Ca8Y2Ni16GeSi3 in P21/c / r2SCAN / formation energy from the elements: -0.34 eV/atom
Ge3Ni4Si (001) surface in P2_1/m, slab: large / r2SCAN / meta-GGA (r2SCAN) adsorption energy for *H: -0.25 eV / meta-GGA (r2SCAN) adsorption energy for *O: 0.19 eV / r2SCAN adsorption energy of H relative to that of O: -0.45 eV
Ca5Cu6NaP5Te in Cm / r²SCANh / total magnetic moment per atom: 0.00 μ_B/atom
barium platinate in C2/m / r2SCAN / total magnetic moment per atom: 0.00 μ_B/atom
lanthanum monosilicide (001) surface in I4_1/amd, slab: large / r2SCAN / meta-GGA (r2SCAN) adsorption energy for *H: -0.52 eV / meta-GGA (r2SCAN) adsorption energy for *N: -1.34 eV / r2SCAN adsorption energy of H relative to that of N: 0.82 eV
BaS4W in Pnma / r²SCAN+rVV10 / computed direct gap E_g^dir: 1.82 eV
Ga2InS3 in C2/c / r²SCAN+rVV10 / total magnetic moment per atom: 0.00 μ_B/atom
HfPt5Ga in P4/mmm / r2SCAN / formation energy from the elements: -0.93 eV/atom
ZnBe2S3 in P61 / r2SCAN / mass per unit volume: 3.10 g/cm3 / E_hull (compound itself excluded from the hull): 24 meV per atom / crystal binding energy relative to isolated atoms: 4.11 eV/atom
Ca3SiO5 in P4/ncc / r2SCAN / mass per unit volume: 3.19 g/cm3 / E_hull (compound itself excluded from the hull): 17 meV per atom / crystal binding energy relative to isolated atoms: 6.07 eV/atom [measured: Ca3SiO5 (hatrurite, R3m): density 3.139 g/cm³ (298 K)]
CrPt5Si (001) surface in P4/mmm / RPBE / CO adsorption energy (RPBE): -1.02 eV
AsO4Ta in Pna2_1 / HSE06 / total magnetic moment per atom: 0.00 μ_B/atom
AsBiO3 in P2_12_12 / r2SCAN / computed E_g: 2.67 eV
orthorhombic LaFeO3 in Pnma, (100) surface / r²SCAN+U / E_vac − E_VBM: 5.69 eV
Ca2O5Sc2 in Pnma / r2SCAN / V/N: 13.6 A^3/atom
BaSrCaMgSi2O8 in P3m1 / DD-RSH-CAM with spin-orbit coupling / computed difference between the lowest direct and fundamental band gaps (E_dir − E_g) in DD-RSH-CAM: 0.05 eV
Ni5MnO6 in P3112 / r²SCAN+U / mass per unit volume: 6.53 g/cm3 / E_hull (compound itself excluded from the hull): 8 meV per atom
Ga4GeSb2Te in I-42m / HSE06+D3 / computed E_g: 0.96 eV
N8ScTi6Zr in Fm-3m / r2SCAN / mass per unit volume: 5.52 g/cm3 / E_hull (compound itself excluded from the hull): 64 meV per atom / crystal binding energy relative to isolated atoms: 6.68 eV/atom / DOS at the Fermi level: 0.42 per eV per atom
LiNbSSe (0001) surface in P6_3mc / r²SCAN+rVV10 (remark: may be polar) / E_surf: 1.19 J m-2
AlCa2Cl4P in P-3m1 / HSE06 / computed E_g: 2.57 eV
AsBa2ClO4 in Pbcm / HSE06 / computed direct gap E_g^dir: 6.15 eV
C2HfMo in R3m, isolated O solute atom / r2SCAN / solution energy of O on the C site: -2.62 eV / solution energy of O on the C site at saturation: 2.10 eV / volume change per O atom substituting for C: 0.9 Å³
BiCa7Cu16O32 in P-4 / r²SCAN+U / V/N: 11.0 A^3/atom